formula	symmetry	system	method	remark	result
C49 titanium disilicide	Cmcm	(101) slab	r2SCAN	-	surface energy 1.7 J/m²
hexagonal Mg5Hf3	P-6m2	-	RPA on RPBE's orbitals, for r2SCAN+rVV10's lowest face	-	surface energy by the RPA 0.79 J/m²
orthorhombic RbCuThTe3	Cmcm	-	r2SCAN+rVV10	-	density 6.17 g/cm³; energy above competing phases -27 meV/atom; cohesive energy 4.27 eV/atom
triclinic Cd31Be8NbTe40	P1	-	r2SCAN+rVV10	-	bulk modulus 45 GPa
tetragonal Ag2InBS4	I-4	-	r2SCAN	no self-trapped carrier was found	hole self-trapping energy 0.00 eV
Ag2Au2In	C2/c	(22-1) surface	r2SCAN	-	work function 4.5 eV
tetragonal CaLaAlO4	I4mm	-	r2SCAN	-	density 5.30 g/cm³; energy above competing phases 29 meV/atom; cohesive energy 6.47 eV/atom
trigonal barium tetragermanate	P321	vanadium at the Ge position	r2SCAN, against HSE06's band edges	-	defect's donor level, below the conduction-band bottom 2.24 eV; defect's acceptor level, above the valence-band top 4.48 eV; defect's deepest level, from the nearer band edge 2.24 eV
cubic copper(I) tetracyanoborate	P-43m	Be at the B position	the study of a defect (r2SCAN, against HSE06's band edges, with one trapped carrier's self-interaction removed)	-	defect's formation energy in mid-gap, under the growth that favours it -0.05 eV
monoclinic In3Mo15Se19	P21/m	-	r2SCAN	-	net moment 0.0 μB per atom
IrCu3	Pnma	-	r2SCAN	-	net moment 0.0 μB per atom
monoclinic ordered Ba2Hf0.125Ti0.875Se4	Cm	-	HSEsol	-	volume 31 Å³ per atom
monoclinic Ba2Rh2Sn	C2/c	-	r2SCAN	-	spin polarisation of the current, negative for the minority spin 0.00 %; lowest plasma frequency of any direction 1.89 eV; highest plasma frequency of any direction 3.26 eV; resistivity times mean free path 28.4 10⁻¹⁶ Ω m²; resistivity times mean free path, along the best axis 16.9 10⁻¹⁶ Ω m²; resistivity times mean free path, along the worst axis 49.7 10⁻¹⁶ Ω m²
cubic Sc3HgN	Pm-3m	-	RPA on RPBE's orbitals, for r2SCAN+rVV10's lowest face	-	surface energy by the RPA 1.73 J/m²
orthorhombic Ra5Rh14B10	Fmmm	-	r2SCAN	-	volume 15 Å³ per atom
Mg4Te3S	Pmm2	(010) surface	r2SCAN	-	surface energy 0.4 J/m²